Computed values

According to LAK, Zn substituting for Cu (7-fold site) in Cu3Se2 (space group Cm) (1 in 18) (remark: doubtful: it includes the strain energy of another functional's geometry) has a substitution energy E_sub of -0.73 eV.